DFT results

## α-cristobalite SiO2 (101) slab, OCH3 coverage 4.9 nm⁻², etch step (*O)3Si(OCH3) + H2O(g) → (*O)3Si(OH) + CH3OH(g) (H2O replacing OCH3), 1.63 nm² cell
HSE06-D3(BJ)//r²SCAN+rVV10 results
remark: r2SCAN+rVV10 missed its lab check on barriers
reaction barrier measured from the adsorbed initial state: 1.56 eV
TS energy relative to isolated reactants: 1.14 eV
reverse activation energy relative to the adsorbed products: 1.36 eV

## amorphous Ta3N5, reaction Ta-N + CH3OH → Ta-OCH3 + H-N of one molecule with one Ta-N bond, at one 1.98 Å bond picked for a low transition state, with the attacked Ta bonded to 5 N, and the leaving N to 3 Ta at angles of 95° and 159° to the bond
rev-vdW-DF2 on r²SCAN+rVV10 geometries results
remark: barely checked against measurements; a learned potential made the glass; other bonds change too; probably about 0.2 eV too low, to judge by coupled cluster on molecules; the search is unsure in glasses with a metal; includes the molecule's move from another atom, where it may react more easily; the attacked bond doesn't fully break
reaction barrier measured from the molecule's most stable state beside the bond: 0.57 eV

## bixbyite In2O3(111) ALD starting surface with 3.4 bridging hydroxyls (OH) per nm², reaction O-In(NMe2)2* + H2O → O-In(NMe2)(OH)* + HNMe2 (co-reactant's ligand exchange; following O-H* + In(NMe2)3 → O-In(NMe2)2* + HNMe2; the grafted In is bonded to two O of the surface), 1.78 nm² cell
ωB97M-V//r²SCAN+rVV10 results
remark: r2SCAN+rVV10 missed its lab check on barriers; a higher saddle may lie on the way; the barrier may be largely the molecule's release from another site
activation energy with respect to the adsorbed reactant: 0.80 eV
ETS relative to separated reactants: -0.48 eV
reverse activation energy from the adsorbed products: 0.44 eV
energetic span δE, max(Ej − Ei) with state j after state i, desorption included: 1.15 eV

## silicon (100)-(2×1) with a single fluorine on each dimer atom, etch step (*Si)2SiF2 + Br(g) → (*Si)SiBrF2 + *Si• (Br• breaking the Si-Si back bond; once the site has reacted with 1 F2), 1.18 nm² cell
r²SCAN+rVV10 results
remark: this method missed its lab check on barriers; no saddle was found; semilocal DFT tends to lower or remove radicals' barriers; the path was followed in a higher electronic state
activation barrier relative to the initial state: 0.00 eV

## monoclinic HfO2(-111) hydroxylated to 2.3 terminal OH/nm² and 2.3 bridging OH/nm², reaction O-H* + BBr3 → O-BBr2* + HBr (first ligand exchange), 1.31 nm² cell
rev-vdW-DF2//r²SCAN+rVV10 results
remark: r2SCAN+rVV10 missed its lab check on barriers; a higher saddle may lie on the way; a lower path may exist; the products lie above the transition state; the saddle covers only a later part of the step
Ea from the initial state of the path: 0.50 eV
TS energy relative to isolated reactants: -1.93 eV

## beta-Si3N4 (0001) surface, 6.0 NH2/nm² + 6.0 NH/nm², reaction N-H* + Ni(iPr-amd)2 → N-Ni(iPr-amd)* + HiPr-amd (first ligand exchange; iPr-amd = N,N'-diisopropylacetamidinato), 1.50 nm² cell
RPBE//r²SCAN+rVV10 results
remark: r2SCAN+rVV10 missed its lab check on barriers; a higher saddle may lie on the way; a spin crossing wasn't calculated
activation energy with respect to the adsorbed reactant: 2.18 eV
ETS relative to separated reactants: 2.67 eV
reverse activation energy from the adsorbed products: 0.21 eV

## Ge(100)-(2×1), with one H on each dimer atom, etch step (*Ge)2(*GeH)GeCl + HCl(g) → (*Ge)2GeCl2 + *GeH2 (HCl breaking the Ge-Ge dimer bond), 1.28 nm² cell
HSE06-D3(BJ)//r²SCAN+rVV10 results
remark: r2SCAN+rVV10 missed its lab check on barriers
reaction barrier measured from the adsorbed initial state: 1.63 eV
TS energy relative to isolated reactants: 1.34 eV
activation energy of the reverse reaction: 1.44 eV

## Si0.5Ge0.5(100)-2×1 with one H saturating the dangling bond of each dimer atom, etch step (*Ge)2(*SiH)Ge• + CH3Cl(g) → (*Ge)2(*SiH)GeCl + CH3(g) (the dangling bond taking Cl from CH3Cl), 1.22 nm² cell
HSE06-D3(BJ)//r²SCAN+rVV10 results
remark: this method missed its lab check on barriers; one random arrangement of the alloy; semilocal DFT tends to lower or remove radicals' barriers
reaction barrier measured from the adsorbed initial state: 0.64 eV
TS energy relative to isolated reactants: 0.35 eV
reverse activation energy relative to the adsorbed products: 0.44 eV
maximum energy increase from any state to any later state along the reaction path, counting desorption: 0.64 eV

## TiSi2O6 glass, reaction Si-O + H2O → Si-OH + H-O of one molecule with one Si-O bond, at the bond with the lowest transition state found
rev-vdW-DF2 on r²SCAN+rVV10 geometries results
remark: barely checked against measurements; a learned potential made the glass; probably about 0.2 eV too low, to judge by coupled cluster on molecules; the search is unsure in glasses with a metal; the attacked bond doesn't fully break; includes the molecule's move from another atom, where it may react more easily
reaction barrier measured from the molecule's most stable state beside the bond: 0.80 eV

## otherwise H-covered 2×1 surface of 3C-SiC(001), reaction H(g) + SiH2Cl* → SiH2* + HCl(g) (abstraction by a radical) at a surface Si atom, a neighbouring Si bears H, 1.52 nm² cell
HSE06-D3(BJ)//r²SCAN+rVV10 results
remark: r2SCAN+rVV10 missed its lab check on barriers
activation energy with respect to the adsorbed reactant: 0.56 eV
ETS relative to separated reactants: 0.52 eV
reverse activation energy from the adsorbed products: 0.58 eV
energetic span δE, max(Ej − Ei) with state j after state i, desorption included: 0.56 eV

## ZnF2(110), ligand transfer F* + AlCl2(CH3) → Cl* + AlFCl(CH3), which hands Cl to a top Zn atom (originally bonded to 5 F), 1.65 nm² cell
RPBE//r²SCAN+rVV10 results
remark: r2SCAN+rVV10 missed its lab check on barriers; no saddle was found
reaction barrier with respect to the adsorbed reactant: 0.69 eV

## H-terminated InN(000-1) apart from the reaction site, reaction C2H5* + H* → C2H6(g) (recombinative desorption) at two neighbouring top atoms (N-C2H5 and N-H), H on three top atoms in four, 1.30 nm² cell
RPBE//r²SCAN+rVV10 results
remark: r2SCAN+rVV10 missed its lab check on barriers; a spin crossing wasn't calculated; its electronic state is in doubt
activation energy Ea: 3.50 eV
reverse activation energy from the adsorbed products: 0.27 eV

## bare monoclinic WO3(001), etch step SOCl2(g) → 2 Cl (each on 1 W) + SO (on 1 O) (SOCl2 breaking its S-Cl bond), 1.08 nm² cell
rev-vdW-DF2//r²SCAN+rVV10 results
remark: not checked against measurements
reaction barrier with respect to the adsorbed reactant: 0.56 eV
transition state energy with respect to the separated reactants: 0.04 eV
Ea,rev: 0.48 eV
overall activation barrier (maximum energy increase from any state to a subsequent one): 0.56 eV

## otherwise clean GaAs(111)A-2x2, reaction PH3(g) + Cl* → PH2* + HCl(g) (exchange with a surface group; the molecule's H atom bonds to the surface group's Cl atom, and the rest of the molecule stays on the surface) at a surface Ga atom, a neighbouring As bears H, 1.66 nm² cell
HSE06-D3(BJ)//r²SCAN+rVV10 results
remark: not checked against measurements; the saddle may be that of another motion
activation energy with respect to the adsorbed reactant: 1.65 eV
ETS relative to separated reactants: 0.83 eV
reverse activation energy from the adsorbed products: 0.15 eV
energetic span δE, max(Ej − Ei) with state j after state i, desorption included: 1.96 eV

## bare (110) surface of GaSb, etch step *SbH + HCl(g) → Cl (on 1 Ga) + *SbH-H (HCl splitting its H-Cl bond; once the site has reacted with 1 HCl), 1.58 nm² cell
RPBE//r²SCAN+rVV10 results
remark: not checked against measurements
reaction barrier measured from the adsorbed initial state: 0.67 eV
TS energy relative to isolated reactants: 0.57 eV
activation energy of the reverse reaction: 0.57 eV

## H-passivated diamond(111), one H on each top C atom, etch step (*C)3CH + CH3(g) → (*C)3C• + CH4(g) (CH3• taking H), 0.88 nm² cell
r²SCAN+rVV10 results
remark: this method missed its lab check on barriers; semilocal DFT tends to lower or remove radicals' barriers
reaction barrier measured from the adsorbed initial state: 0.35 eV
TS energy relative to isolated reactants: 0.23 eV
reverse activation energy relative to the adsorbed products: 0.66 eV